Computed values

## CsCl-type iron rhodium
LDA results
net magnetic moment: 2.0 μB per atom
observed: saturation moment per atom = 1.85 μB (CsCl-type, polycrystal, 52.0 at.% Rh; high-temperature ferromagnetic phase, extrapolated to 0 K, magnetization)

## CdSn2Se3 [Immm]
PBEsol results
volume: 25 Å³ per atom

## LiGaS2 [Amm2]
SOGGA results
mean electron effective mass: 0.23 electron masses

## tetragonal Pb₂Lu₂O₅ [P4/mmm, no. 123]
mBJ results
calculated band gap: 1.3 eV

## tetragonal Ti₅Mo₃ [P4/mmm, no. 123], under uniaxial strain of -0.75% in the [001] direction
HSE06 results
density of states within about 0.2 eV of the Fermi level: 0.928 states/eV per atom

## monoclinic ordered CdSe₀.₆Te₀.₄ [C2/m, no. 12], 1.5 GPa
vdW-DF-C09 results
volume: 24 Å³ per atom

## cubic Li₂CdTl [F4̄3m, no. 216]
LDA results
lowest optical phonon at the zone centre (negative if imaginary): 115.3 cm⁻¹

## CCl3F3Ge [C2/m], +2% uniaxial strain along [100]
HSE06+D3 results
volume: 23 Å³ per atom